Calculated properties

cubic InAs(110) with a TiSi$_{2}$(010) (Fddd) overlayer / r2SCAN+rVV10 (remark: this method failed a lab check: work of separation) / W$_{sep}$: 1.29 J/m²
C40 NbGe$_{2}$(0001)/trigonal Mg$_{4}$Ta$_{2}$O$_{9}$(0001) / r2SCAN+rVV10 with HSE06 band edges (remark: this method failed a lab check: a barrier's change between two metals on one substrate) / electron barrier height: 2.06 eV / hole barrier height: 3.82 eV
cubic InSb(110) with a monoclinic HfSe$_{3}$(001) overlayer / r2SCAN+rVV10 / W$_{sep}$: 0.193 J/m² / minimum distance across the interface d$_{min}$: 2.70 Å / interface dipole barrier: 0.954 eV
P-4m2 InGaAs2(112) [zincblende (110)] on I-42d CuInSe2(110), fit 2 / r2SCAN+rVV10 / W$_{sep}$: 1.25 J/m² / minimum distance across the interface d$_{min}$: 2.34 Å / interface dipole barrier: -0.180 eV
tetragonal BaS$_{3}$(100) on top of rock-salt MgO(100), lattice match 2 / r2SCAN+rVV10 with HSE06 band edges / valence-band offset (film minus the substrate): 0.748 eV / conduction-band offset (film minus the substrate): -3.49 eV
HfSc (P-6m2) / r2SCAN / ΔH$_{f}$: 0.04 eV atom⁻¹
monolayer YOI stacked on monolayer WSeTe / r2SCAN+rVV10 with HSE06 band edges / conduction-band offset (top layer minus the bottom layer): 0.694 eV
cubic CdF$_{2}$(110) with a cubic InSb(110) overlayer / r2SCAN+rVV10 / W$_{sep}$: 0.720 J/m² / minimum distance across the interface d$_{min}$: 2.12 Å / interface dipole barrier: 0.615 eV
Cmc21 Bi2SiO5(100) on P21/m HfS3(001) / r2SCAN+rVV10 / W$_{sep}$: 0.306 J/m² / minimum distance across the interface d$_{min}$: 3.05 Å / interface dipole barrier: 0.316 eV
rhombohedral KLuS$_{2}$(10-14) on top of tetragonal CdSnAs$_{2}$(110) / r2SCAN+rVV10 with HSE06 band edges / valence-band offset (film minus the substrate): -1.34 eV / conduction-band offset (film minus the substrate): 1.75 eV
cubic GaSb(110) on top of monoclinic SrNb$_{2}$O$_{6}$(010) / r2SCAN+rVV10 with HSE06 band edges / valence-band offset (film minus the substrate): 3.71 eV / conduction-band offset (film minus the substrate): -0.187 eV
InGaN2 (I-42d) / HSE06 with spin-orbit coupling where it matters, at 300 K / n-type DOS effective mass m$_{d}$* at the HSE06 level: 0.13 m0
monolayer ZrNBr stacked on monolayer GeH / HSE06 with r2SCAN's spin-orbit shift / calculated energy gap of the bottom layer: 1.95 eV / calculated energy gap of the top layer: 2.58 eV
AlN/Al$_{0.8125}$Ga$_{0.1875}$N heterostructure, coherently strained to (0001)-oriented Al$_{0.1875}$Ga$_{0.8125}$N / HSE06+SOC (remark: this method failed a lab check: barrier for holes) / valence-band offset (first layer minus the second layer): -0.0584 eV
Fe$_{3}$Ta/HfO$_{2}$ interface / r2SCAN (remark: a learned potential made the glass) / electrode work function (WF) after interface cleavage: 4.02 eV / unrelaxed work of separation: 2.95 J/m²
rhombohedral CaCO$_{3}$(0001) with a rhombohedral Ga$_{2}$O$_{3}$(0001) overlayer / r2SCAN+rVV10 / W$_{sep}$: 1.32 J/m² / minimum distance across the interface d$_{min}$: 1.97 Å / interface dipole barrier: 1.10 eV